DFT results

Crystal	Space group	System	Functional	Remark	Result
hexagonal La$_{2}$O$_{3}$	P$\bar{3}$m1	vacant La site, total magnetic moment 1 μB for q = 0 and 0 μB for q = -1, metastable configuration at q = -1	HSE06	the same atoms are lower as another defect; from an extrapolated curve; such barriers missed their lab check, and real ones can be far lower	Marcus capture barrier (electron capture at charge 0) 1.24 eV
beta-Si$_{3}$N$_{4}$	-	Si-site Ge next to a vacant N site, N sublattice position coordinated by 3 Si atoms, mean separation 1.73 Å, total spin magnetization 0 μB (charge state +1), 1 μB (charge state 0), metastable state of the +1 defect	r²SCAN	such barriers missed their lab check, and real ones can be far lower	Marcus capture barrier (electron capture at charge +1) 1.16 eV; classical capture barrier from the configuration-coordinate curves (hole capture at charge 0) 0.32 eV; Marcus capture barrier (hole capture at charge 0) 0.25 eV